a 4-atom Pd cluster on TiN(111), with a full layer of NH in the places of the next N (lowest flat-lying form) was studied in r2SCAN+rVV10 (remark: a lower flat form between the capping groups may have been missed; an idealized termination), where its shortest Pd-Pd distance within the cluster equals 2.53 Å, its shortest distance to a surface H atom equals 1.90 Å, its net Bader charge on the cluster equals -0.39 e, its net Hirshfeld spin moment on the cluster equals 1.0 μB and its adhesion energy against the free cluster frozen in this shape (positive if bound) equals 2.21 eV.